Simulation summary

CsK2Bi2Br9 [P321] by r²SCAN+rVV10 -> distance between the nearest bismuth and bromine atoms 2.74 Å, distance between the nearest potassium and bromine atoms 3.63 Å, distance between the nearest cesium and bromine atoms 3.74 Å
BiMn2ScO6 [R3] by r²SCAN+U -> distance between the nearest manganese and oxygen atoms 1.91 Å, distance between the nearest scandium and oxygen atoms 2.12 Å, distance between the nearest bismuth and oxygen atoms 2.35 Å